At the r²SCAN+rVV10 level, one H2 molecule in MgSiO3 glass (at one cell's bottleneck, in a ring of 2 Mg, 2 Si and 4 O atoms, centred 1.8 Å from the nearest atom of the undisturbed glass, closest contact H to Mg 1.86 Å) (remark: not checked against measurements; a learned potential made the glass; a lower path may be missing) shows an activation energy for permeation, from the gas phase to the top of the easiest path through the glass of 1.46 eV, a diffusion activation energy E_D (maximum along the most favourable pathway through the glass, measured from the most stable site) of 1.60 eV and a change in the permeation barrier due to zero-point motion of 0.21 eV.
According to rev-vdW-DF2//r²SCAN+rVV10, the reaction Hf* + F* + CF3COOH(g) → Hf(CF3COO)* + HF(g) at a top Hf atom (originally bonded to already come out onto the surface, 6.3 Å from its site, and has 6 F) on F-terminated m-HfO2(-111) (18.3 F nm⁻²) (in a rebuilt form of the surface, 1.31 nm² cell) (remark: not checked against measurements; the surface has many rebuilt forms, and lower ones may exist; the surface is metastable, as it has a lower form) has an energy of reaction for ligand uptake of 0.20 eV.
According to r²SCAN-D4/SMD//B3LYP-D4, Ge–Ge bond scission in the Ge model cluster GeHF2–GeH3 by F⁻(aq) (3 further explicit waters, etchant at 1 mol/L, associative path) (remark: this method missed its lab check; B3LYP-D4 and ωB97M-V disagree, so the saddle may be misplaced; ωB97M-V's barriers for Ge and SiGe are far above those from measured etch rates) has a largest free energy barrier at 25 °C measured from the reactants or any preceding minimum of 113.9 kJ/mol and a log10 of the reaction rate per bond in 1/s from the Eyring equation at 25 °C with 1 M etchant of -7.2.
According to r²SCAN+rVV10//rev-vdW-DF2, the reaction 2 CoCp(CO)2(g) + SiCl4(g) + 3 H2(g) → Co2Si(s) + 2 CpH(g) + 4 CO(g) + 4 HCl(g) (remark: this method missed its lab check, putting depositions too far uphill) has a reaction energy (electronic) of 5.45 eV, a ΔG_rxn (200 °C, each gas at 1 bar) of 2.37 eV, a ΔG_rxn (300 °C, each gas at 1 bar) of 1.75 eV and a ΔG_rxn (400 °C, each gas at 1 bar) of 1.15 eV.